At the HSE06 level, a random alloy of PbSe0.111S0.889 in Fm-3m shows a calculated band-gap bowing of 0.00 eV.